Computed values

At the r²SCAN level, Cu at the Σ9 symmetric tilt boundary with GB plane (114) and tilt axis [1-10] in bcc Mo (solute coverage of one atom per 0.84 nm²) (remark: not checked against measurements) shows a free-surface segregation energy from a substitutional site in bulk Mo (negative if bound) (solute left where the cleavage finds it) of -1.55 eV.